DFT results

According to r2SCAN+rVV10//rev-vdW-DF2, Ru(hfac)2(CO)2 adsorbed on Ru(0001) precovered with 3.8 CO per nm² (1.59 nm² cell, hfac: hexafluoroacetylacetonate) (remark: the same calculation in rev-vdW-DF2 missed its lab check on clean surfaces) has an adsorption energy E_ads (negative = bound) of -3.86 eV and a change in E_ads with respect to the pristine surface (positive = less strongly bound) of 0.60 eV.

According to r2SCAN+rVV10//rev-vdW-DF2, Rh(EtCp)(CO)2 adsorbed on Rh(111) precovered with 7.6 O per nm² (1.57 nm² cell) (remark: the same calculation in rev-vdW-DF2 missed its lab check on clean surfaces; the layer rearranges into a higher form than its reference, and a lower one may exist; the layer has a lower arrangement that the search missed; the search may have missed a lower arrangement of the layer; the slab's lower magnetic state isn't used) has an adsorption energy E_ads (negative = bound) of -3.03 eV.